Calculated properties

compound  space group  case  functional  remark  result
gold rhodium sulfide (AuRhS₂)  #166  -  r²SCAN  -  energy of formation -0.5 eV/atom
S₃SeSnV  #156  -  LDA  -  calculated band gap 0.0 eV
rubidium potassium copper chloride (RbK₂Cu₃Cl₆)  #12  -  r²SCAN  -  mean electron mass 0.64 m_e
B₂CuO₄  #15  -  SCAN  not the ground state  net moment 0.1 μB/atom
HfIrAl  F-43m  -  PBEsol  -  volume 19 Å³/atom
GaAl3PSb3  R3m  -  r²SCAN+SOC  -  volume 27 Å³/atom
Zn-Ti-Ir-Ga compound ZnTiIrGa  #216  cell parameters taken from MgTiIrGa  HSE06  -  calculated smallest direct gap 1.051 eV
NiSi  Pmmn  -  LDA  -  density of states within about 0.2 eV of the Fermi level 0.269 states/eV per atom; mean Fermi velocity 5.968 10⁵ m/s